DFT results

Task: estimate the hybrid DFT (HSE06) result for V_S–N_S vacancy–substitution complex, coplanar, in isolated monolayer 2H-WS2 (remark: a lower bound, as the guest's own compounds aren't counted; not checked against measurements).
Answer: formation energy at q = 0 under tungsten-rich conditions with N2 gas as the nitrogen source 2.33 eV and formation energy at q = 0 under sulfur-rich conditions with N2 gas as the nitrogen source 5.07 eV

Q: What does DFT (LDA) give for tetragonal (P42/nmc) ZrO2 with Ga on 6.25% of the cation sites and compensating vacancies on 1.56% of the O sites (clamped to the polar phase's (111) plane at 0% biaxial strain, in its own lowest orientation, one quasi-random Zr30Ga2O63 cell) (remark: the same calculation in r2SCAN+rVV10 missed its lab check)?
A: The one third of the trace of the static dielectric tensor at fixed strain is 37.4, the static ε^S_33 in the film frame, fourfold axis at ~55° to the film normal is 36.1, the smallest principal value of ε_r^S (static) is 21.0, the intermediate principal static dielectric constant at constant strain is 44.2 and the maximum principal static dielectric constant, strain-clamped is 47.0.

Task: estimate the rev-vdW-DF2 result for CHCHO adsorbed on the Ru (10-15) facet.
Answer: shortest C–Ru bond length between adsorbate and surface 2.08 Å, shortest O–Ru bond length between adsorbate and surface 2.06 Å, intra-adsorbate C–H bond length 1.10 Å, C–C bond length in the adsorbate 1.41 Å and intra-adsorbate C–O bond length 1.35 Å

Task: estimate the RPBE//r2SCAN+rVV10 result for the reaction O-H* + HfCl4 → O-HfCl3* + HCl (first ligand exchange) on hydroxylated monoclinic ZrO2(001), with 7.5 bridging OH per nm² (1.07 nm² cell) (remark: not checked against measurements).
Answer: reactant adsorption energy (negative if bound) -0.59 eV, reaction energy with both reactants and products at infinite separation 0.11 eV, energy of reaction from isolated reactants to isolated products, at the best site identified -0.58 eV, pre-desorption reaction energy, from separated reactants to adsorbed products 0.27 eV and desorption energy of the gaseous product -0.16 eV

Task: estimate the HSE06 ΔSCF result for a Si atom (bonded to 4 Si at 2.33 to 2.35 Å; 3.1 Å from the defect's centre; 6.5 Å into the Si from the interface) at interstitial H (charge +1; 7.3 Å into the Si from the interface) in a stack of SiO2 on Si(001) (model 2) (remark: atoms' shifts narrowly missed their lab check; one small model of the interface; the frozen core made Si's shifts 12% too large in test molecules).
Answer: Si 2p core-level shift relative to the mean binding energy inside defect-free Si 0.37 eV

Task: estimate the HSE06 on r2SCAN geometries result for an In atom (bonded to 6 O at 2.08 to 2.25 Å) in non-crystalline In–Ga–Zn oxide with [In]:[Ga]:[Zn] = 2:1:2 (non-defective cell, melt-quench realization 2) (remark: such values missed their lab check, which had only other elements; a learned potential made the glass; the sign means little, as η is near 1).
Answer: ¹¹⁵In nuclear quadrupole coupling constant (C_Q) 186 MHz

Q: What does ωB97M-V//ωB97X-D3(BJ) give for the gas-phase dissociation GaBr3(py)⁻ → GaBr2(py)⁻ (as loosely held pieces) + Br (py: pyridine) (remark: not checked against measurements)?
A: The dissociation energy D_0 is 2.61 eV.

Task: estimate the LAK on r2SCAN geometries result for an O atom (bonded to 2 In and 1 Zn; to 1 In and 2 Zn without the defect; 2.29 Å from the defect) at an O vacancy holding one H (charge +1; as H on metal; the missing O was bonded to 3 In and 1 Zn; nearest metals In at 1.9 Å, Zn at 2.0 Å, In at 2.5 Å, In at 3.1 Å and Zn at 3.5 Å) in non-crystalline In–Ga–Zn oxide with [In]:[Ga]:[Zn] = 4:2:3 (remark: such values missed their lab check; a learned potential made the glass).
Answer: C_Q(¹⁷O) 4.48 MHz

Task: estimate the a mean-field microkinetic model on optB88-vdW//rev-vdW-DF2 (worse than guessing on published processes) result for Ir thermal ALD on Ir(211) with Ir(acac)(CO)2 as the precursor and B2H6 as the co-reactant (doses: 10 Pa for 2 s then 100 Pa for 10 s, with 5 s purges, acac: acetylacetonate) (remark: this model missed its lab check; every site acts as a step edge in the model; the precursor already loosens a ligand as it lands; the model has no sink for the precursor's carbon, so any that stays limits growth; saturation is unsure, as dense layers rebuild the surface; no growth of Ir, with solid B13C2 favoured; that may be false, as this functional puts deposition too far uphill).
Answer: net growth per cycle (GPC) of Ir at 100 °C 0.00 atoms/nm²

Task: estimate the r2SCAN with semicore states result for an In atom (bonded to 5 O at 2.05 to 2.30 Å) in amorphous In2O3 (non-defective cell, melt-quench realization 2) (remark: such values missed their lab check, which had only other elements; a learned potential made the glass).
Answer: ¹¹⁵In nuclear quadrupole coupling constant (C_Q) -119 MHz

Task: estimate the HSE06 ΔSCF on r2SCAN+rVV10 geometries result for a C atom (bonded to O and 2 C; one of 6 alike) of gaseous tris(acetylacetonato)aluminium (Al(acac)3) (molecule in vacuo) (remark: its lab check passed, but lacked some of these elements).
Answer: E_B(C 1s) (E_vac = 0, calibrated to one experimental line) 292.31 eV and C 1s binding energy shift relative to C bonded to 4 H in gas-phase CH4 1.47 eV

Q: What does dielectric-dependent r2SCAN hybrid on r2SCAN geometries give for In on Al's site at the threading mixed (a+c) dislocation in AlN in P63mc (Burgers vector 1/3⟨11-23⟩, line along [0001], glide plane (1-100), lowest core structure found, one defect per 10.0 Å of line) (remark: the same calculation in r2SCAN missed its lab check in Si; may not be converged with the cell's size)?
A: The segregation energy to the dislocation for charge state 0, sign chosen so that positive means attraction is 1.56 eV.

Q: What does r2SCAN+rVV10//rev-vdW-DF2 give for Co(acac)2 adsorbed on Co(0001) (acac: acetylacetonate) (remark: the same calculation in rev-vdW-DF2 missed its lab check on binding energies; its magnetic state may differ from rev-vdW-DF2's; may be bound too weakly, as this method favours another spin)?
A: The harmonic Gibbs free energy of adsorption at 10 Pa and 200 °C is -1.03 eV, the harmonic Gibbs free energy of adsorption at 10 Pa and 300 °C is -0.68 eV and the harmonic Gibbs free energy of adsorption at 10 Pa and 400 °C is -0.33 eV.

Q: What does rev-vdW-DF2 give for CH2N(CH2)NH2 adsorbed on the Cu (111) facet?
A: The net atoms-in-molecules (AIM) charge of the adsorbate is -0.12 e, the Δφ on adsorption at 0.9 nm² per adsorbate is -1.16 eV and the highest harmonic vibrational frequency of the adsorbate is 3412 1/cm.

Q: What does PBE0-D3(BJ)//ωB97X-D3(BJ) give for the gas-phase ion-pair formation e⁻ + TaOCl → TaO⁺ + Cl⁻ + e⁻ (remark: not checked against measurements; a ground state's spin is unsure; lacks the spin-orbit correction)?
A: The thermochemical reaction threshold ΔE(0 K) is 8.85 eV.

Task: estimate the rev-vdW-DF2 result for adsorbed CH2NH on Si-terminated TaSi2(10-12) (remark: the surface itself rearranges).
Answer: shortest C–Si bond length between adsorbate and surface 1.92 Å, shortest N–Ta bond length between adsorbate and surface 2.22 Å, intra-adsorbate C–H bond length 1.10 Å, intra-adsorbate C–N bond length 1.49 Å and intra-adsorbate N–H bond length 1.02 Å